- Cs2Mn2Cl7 (space group Cmmm): r2SCAN+U+rVV10 field gradient Vzz (Cs) -0.50 ×10²¹ V/m², field gradient's asymmetry (Cs) 0.80, quadrupole coupling size (Cs) 0.042 MHz, highest NQR line (Cs) 0.008 MHz, field gradient Vzz (Mn) -5.60 ×10²¹ V/m², field gradient's asymmetry (Mn) 0.20
- InSbS2 (space group R-3m): r2SCAN+rVV10 bulk modulus 67 GPa
- SrPa2Se5 (space group I4/mcm): r2SCAN+rVV10 theoretical band gap 0.00 eV
- KB5O7(OH)2 (space group P21/c): DFT-r2SCAN nearest neighbours (H–O) 0.97 Å, nearest neighbours (B–O) 1.34 Å, nearest neighbours (K–O) 2.66 Å